H-elimination step cyclo[C(CH2CH3)CH2CH2CH2CH2CH]* → cyclo[C(CH2CH3)CH2CH2CH2CHCH]* + H* on an Mo(111) slab by rev-vdW-DF2 (remark: not checked against measurements) -> reaction energy with each species adsorbed separately -0.45 eV
hydroxylated m-HfO2(-111) (2.3 terminal OH/nm², 2.3 bridging OH/nm²), reaction O-H* + Hf(NMe2)4 → O-Hf(NMe2)3* + HNMe2 (Hf(NMe2)4 = tetrakis(dimethylamido)hafnium), 1.31 nm² cell by optB88-vdW//r2SCAN+rVV10 (remark: not checked against measurements) -> energy of the adsorbed products relative to the separated reactants -2.86 eV, net reaction energy with reactants and products at infinite separation -2.45 eV, desorption energy of the gaseous by-product 0.41 eV
loss of one Cl atom from adsorbed SiClN(CH3)2 to the surface, forming SiN(CH3)2* and Cl*, on Si-terminated TiSi2 (C54) (111) by RPBE//rev-vdW-DF2 (remark: not checked against measurements) -> reaction energy with each species adsorbed separately 0.32 eV
bare W(110), reaction [C2H5O]* + HfCp2Me2 → Me* + [C2H5O]Hf(C5H5)2Me (HfCp2Me2 = bis(cyclopentadienyl)dimethylhafnium) at a full inhibitor layer of ethanol (bound by EtOH → C2H5O* + ½ H2; 6.7 per nm²), less one molecule per cell,, 1.48 nm² cell by optB88-vdW//r2SCAN+rVV10 (remark: not checked against measurements; the reference layer relaxed to a lower form) -> energy of the adsorbed products relative to the separated reactants -0.79 eV
amorphous TiO2 with 4.1 OH per nm², reaction [C4H9O3P]H* + MoO2Cl2 → [C4H9O3P]MoO2Cl* + HCl at a full inhibitor layer of butylphosphonic acid (bound by BuPO3H2 + OH* → PC4H10O3* + H2O; 3.4 per nm²), 1.46 nm² cell by rev-vdW-DF2//r2SCAN+rVV10 (remark: not checked against measurements; a chelated product may be lower; one patch of a glass that a learned potential made; the separated products may be too high) -> net reaction energy with reactants and products at infinite separation 0.39 eV
clean Si(001)-2×1 with +3.0% in-plane biaxial strain, reaction Ga (adatom) + Si (top layer) → Ga (top layer) + Si (adatom) (an adatom's exchange into the top layer), 2.51 nm² cell by RPBE//r2SCAN+rVV10 (remark: not checked against measurements; a bare dimer is flat rather than buckled in some state; on this stretched face a flat dimer may be lower) -> energy change of the reaction 0.31 eV
non-crystalline Si3N4 with 4.3 surface NH2 and 4.3 surface NH per square nanometer, reaction N-H* + HfI4 → N-HfI3* + HI, 1.16 nm² cell by ωB97M-V//r2SCAN+rVV10 (remark: not checked against measurements; its edge-sharing tetrahedra may be unusually reactive; one patch of a glass that a learned potential made; other bonds change too; the slab has a lower form) -> net reaction energy with reactants and products at infinite separation -1.33 eV
the reaction TaHBr4* → TaBr4* + H* on Al-terminated Al3Ta(110) by r2SCAN+rVV10//rev-vdW-DF2 (remark: this method puts whole depositions too far uphill) -> reaction energy with each species adsorbed separately 0.04 eV
H-terminated Ge(111) (one H per surface Ge atom), etch step (*Ge)GeF3 + HF(g) → *GeH + GeF4(g) (HF breaking the last Ge-Ge back bond; once the site has reacted with 2 HF), 1.25 nm² cell by rev-vdW-DF2//r2SCAN+rVV10 (remark: not checked against measurements; may include the relief of strain in an etched pit; other bonds change too) -> reaction energy from separated reactants to adsorbed products 0.95 eV
ligand dissociation step on Ru(0001) (BHOC(CF3)(CHC(CF3)(O))* → hfac* + BH*), hfac: hexafluoroacetylacetonate by optB88-vdW//rev-vdW-DF2 (remark: not checked against measurements) -> reaction energy with each species adsorbed separately 0.52 eV
the reaction AlH(N(CH3)3)* → Al(N(CH3)3)* + H* on Al/Rh-terminated RhAl(110) by optB88-vdW//rev-vdW-DF2 (remark: this method puts whole depositions too far uphill) -> reaction energy with each species adsorbed separately -0.20 eV
wurtzite CoO(0001) with 5.7 bridging OH per nm² (a model of native cobalt oxide), reaction O-H* + SiMe3(NMe2) → O-SiMe3* + HNMe2 (SiMe3(NMe2) = (dimethylamino)trimethylsilane), 1.40 nm² cell by rev-vdW-DF2//r2SCAN+rVV10 (remark: not checked against measurements; this method nearly closes the oxide's gap) -> energy of the adsorbed products relative to the separated reactants -0.99 eV, net reaction energy with reactants and products at infinite separation -0.68 eV, desorption energy of the gaseous by-product 0.31 eV
MoO(OH)Cl2* → MoO2Cl2* + H* on the Si-terminated (10-11) surface of hexagonal MoSi2 by RPBE//rev-vdW-DF2 (remark: this method puts whole depositions too far uphill) -> reaction energy with each species adsorbed separately -0.67 eV
the reaction TaF* + H* → Ta* + HF* on Si-terminated TaSi2(10-12) by rev-vdW-DF2 (remark: this method puts whole depositions too far uphill) -> reaction energy with each species adsorbed separately 2.67 eV
the reaction OH* → H* + O* on Ni/Si-terminated NiSi(010) (axes b < a < c) by RPBE//rev-vdW-DF2 (remark: not checked against measurements) -> reaction energy with each species adsorbed separately -0.38 eV
reaction Pt(acac)* → Pt* + acac* on Si-terminated PtSi(011) (axes b < a < c), acac: acetylacetonate by r2SCAN+rVV10//rev-vdW-DF2 (remark: this method puts whole depositions too far uphill) -> reaction energy with each species adsorbed separately 0.45 eV
clean (110) surface of NiAl, reaction aniline → C6H6N* + H* (by C-H scission), 0.92 nm² cell by RPBE//r2SCAN+rVV10 (remark: not checked against measurements) -> energy of the adsorbed products relative to the separated reactants 0.77 eV
the reaction N2O* → N2* + O* on Rh(111) by rev-vdW-DF2 (remark: not checked against measurements) -> reaction energy with each species adsorbed separately -2.52 eV
decomposition of chemisorbed or physisorbed CH3NH2 to surface-bound CH2NH2 and H on Co/Si-terminated CoSi(100) by optB88-vdW//rev-vdW-DF2 (remark: not checked against measurements) -> reaction energy with each species adsorbed separately 0.43 eV
H-passivated Si(100)-2×1 with each dimer atom bonded to one H, reaction Hacac → acac* + H* (by O-H scission, opening one of the surface's Si-Si bonds; Hacac = acetylacetone (enol)), 1.18 nm² cell by optB88-vdW//r2SCAN+rVV10 (remark: not checked against measurements) -> ΔEr for forming the adsorbed products from the non-interacting reactants, with the surface annealed -0.75 eV
the reaction HCHO* → CH2* + O* on Cu(111) by rev-vdW-DF2 (remark: not checked against measurements) -> reaction energy with each species adsorbed separately 0.45 eV
amorphous SiO2 with 4.1 OH per nm², reaction [C6H4N3]* + MoCl5 → Cl* + [C6H4N3]MoCl4 at a full inhibitor layer of benzotriazole (bound by benzotriazole + OH* → C6H4N3* + H2O; 2.1 per nm²), less one molecule per cell,, 1.45 nm² cell by HSE06-D3(BJ)//r2SCAN+rVV10 (remark: not checked against measurements; one patch of a glass that a learned potential made; the reference layer relaxed to a lower form; the slab has a lower form) -> energy of the adsorbed products relative to the separated reactants -0.62 eV, net reaction energy with reactants and products at infinite separation 0.63 eV
reaction Ir(CH2CHCH2)3* + O* → Ir(CH2CHCH2)2(CH2CCH2)* + OH* on the Ir(211) surface by rev-vdW-DF2 (remark: this method puts whole depositions too far uphill) -> reaction energy with each species adsorbed separately -0.57 eV
otherwise H-saturated 4H-SiC(0001), reaction PH2* → PH* + H* (decomposition of an adsorbed fragment; the group's H moves to a surface Si atom that is two bonds from its site) at two neighbouring top atoms (Si-PH2 and bare Si), 0.98 nm² cell by r2SCAN+rVV10 (remark: not checked against measurements) -> energy change of the reaction -0.32 eV
the reaction Ti(N(CH3)2)2Cl2* → Ti(N(CH3)2)2Cl* + Cl* on Al-terminated γ-TiAl(110) by optB88-vdW//rev-vdW-DF2 (remark: this method puts whole depositions too far uphill) -> reaction energy with each species adsorbed separately 0.26 eV
the reaction CH2N* → HCN* + H* on Mo/N-terminated β-Mo2N(001) by rev-vdW-DF2 (remark: not checked against measurements) -> reaction energy with each species adsorbed separately 0.01 eV
hydrogenated a-SiC containing 42 atom % H (Si40C44H60 supercell), reaction Si-CH3 + NH3 → Si-NH2 + CH4 of one molecule with one Si-CH3 bond, at one 1.89 Å bond picked as typical, with the attacked Si bonded to 4 C, and the leaving C to 3 H and 1 Si at angles of 104°, 109° and 122° to the bond by PBE0-D3(BJ) on r2SCAN+rVV10 geometries (remark: the same calculation in r2SCAN+rVV10 missed its lab check on reaction energies; the glass is a bond-switching model) -> energy change on reaction (starting from the free gas and the empty glass, by-product lost to the gas phase, negative if energetically favoured) -0.69 eV
hydroxylated α-Al2O3(0001) with 15.3 bridging OH/nm², reaction O-H* + O-Si(OEt)3* → (O)2Si(OEt)2* + EtOH (later ligand exchange; following O-H* + Si(OEt)4 → O-Si(OEt)3* + EtOH; the grafted Si is bonded to one O of the surface), 1.37 nm² cell by rev-vdW-DF2//r2SCAN+rVV10 (remark: not checked against measurements) -> net reaction energy to the desorbed, separated products 1.00 eV, reaction energy to infinitely separated products (best site among those sampled) 0.93 eV, E_rxn, adsorbed final state, no desorption 0.33 eV, desorption energy of the gaseous product 0.68 eV
splitting of chemisorbed Si3H8 into adsorbed SiH3SiH2SiH2 and a hydrogen adatom on Si-terminated Mo3Si(110) by RPBE//rev-vdW-DF2 (remark: not checked against measurements; an adsorbate has partly split) -> reaction energy with each species adsorbed separately -0.05 eV
reaction AlCpCl* → Al(Cp)* + Cl* on Al/Sc-terminated Al3Sc(111) by r2SCAN+rVV10//rev-vdW-DF2 (remark: this method puts whole depositions too far uphill) -> reaction energy with each species adsorbed separately -0.18 eV
reaction Ir(Me-amd)(CO)2* + H* → Ir(CO)2* + HMe-amd* on Si-terminated IrSi(011) (axes b < a < c), HMe-amd: N,N'-dimethylacetamidine, Me-amd: N,N'-dimethylacetamidinate by rev-vdW-DF2 (remark: this method puts whole depositions too far uphill) -> reaction energy with each species adsorbed separately -0.64 eV
the reaction CH2NH2* → CH2* + NH2* on N/Ti-terminated TiN(100) by r2SCAN+rVV10//rev-vdW-DF2 (remark: not checked against measurements) -> reaction energy with each species adsorbed separately 0.70 eV